First-principles data

Crystal & Case & Theory & Remark & Result \\
\hline
InGaZnO4 with an amorphous structure & O atom (bonded to 1 In, 2 Ga and 1 Zn at 1.87 to 2.17 Å), quenched structure 4, no defects & r2SCAN with semicore states & such values missed their lab check; a learned potential made the glass & ¹⁷O quadrupolar coupling constant C_Q 3.51 MHz \\
amorphous SiO2 with 4.1 OH per nm² & (cyclopentadienyl)trimethoxohafnium adsorbed on a full inhibitor layer of acetic acid (bound by AcOH + OH* → C2H3O2* + H2O; 3.4 per nm²), less one molecule per cell,, 1.45 nm² cell & transition-state theory on HSE06-D3(BJ)//r2SCAN+rVV10 & not checked against measurements; one patch of a glass that a learned potential made; the slab has a lower form; with estimated vibrations & Arrhenius activation energy Ea,des for desorption of the intact molecule, T = 250 °C 0.99 eV; 150 °C rate constant for desorption as the intact molecule, as log10(k/s⁻¹) 10.1; 250 °C rate constant for desorption as the intact molecule, as log10(k/s⁻¹) 12.3 \\